Co2WSi2 in I4/mmm by PBEsol -> electronic DOS in a window of about ±0.4 eV centered on the Fermi energy 0.725 states/eV per atom
CrPd5Au6 in Immm, (001) surface, 17.9 Å film by PBEsol (remark: not the ground state) -> electronic DOS in a window of about ±0.2 eV centered on the Fermi energy 0.757 states/eV per atom, spin polarization around the Fermi energy 38.40 %, maximum local spin moment 3.423 μB
Ca5LaN4(100) in C2/m, 15.2 Å thick layer by LDA -> specific surface energy 0.68 J/m^2
TiSiC2 in P63mc by r2SCAN -> lattice parameter a 3.228 Å, unit cell dimension c 10.37 Å